r2SCAN+D3(BJ) run on TiPtSe3Te in Pm, isolated sheet, 1 layer finished: cleavage energy E_cl = 0.4 J m-2
PBE+D3(BJ) run on Ga2TeSe in P3m1, sheet, 2 layers finished: cleavage energy E_cl = 0.3 J m-2
PBE+D3(BJ) run on ordered Cd0.75Hg0.25Cl1.25Br0.75 in Cm, isolated sheet, 2 layers finished: cleavage energy E_cl = 0.2 J m-2
PET-OMAD-S+D3(BJ) (machine-learned potential) run on Hf2ZrSSe5 in Cm, isolated sheet, 2 layers finished: cleavage energy E_cl = 0.7 J m-2